Calculated properties

## BiO3Sc (R3c)
mBJ results
remark: doubtful
harmonic mean of the directional hole effective masses: 3.958 m_0

## cuprite red copper oxide, (001)-plane biaxial strain: +1.5%, cell clamped out of plane
PBEsol results
calculated band gap: 0.46 eV
lab value: unstrained Cu2O (cuprite, Pn-3m): band gap 2.0 eV